{"compound": "Al–amidinate cleavage on Al/Sc-terminated Al3Sc(111) (Al(N(CH3)2)2(Me-amd)* → Al(N(CH3)2)2* + Me-amd*)", "system": "Me-amd: N,N'-dimethylacetamidinate", "method": "harmonic transition-state theory on r2SCAN+rVV10//rev-vdW-DF2", "remark": "the same calculation in rev-vdW-DF2 missed its lab check on barriers", "200 °C forward rate constant, log10(k/s⁻¹)": 7.8, "300 °C forward rate constant, log10(k/s⁻¹)": 8.6, "400 °C forward rate constant, log10(k/s⁻¹)": 9.1, "log10 of the site-normalized backward rate constant in s⁻¹ at unit coverages, 300 °C": 5.3, "log10 of the reactive uptake coefficient per gas-surface collision at T = 300 °C": 0.0}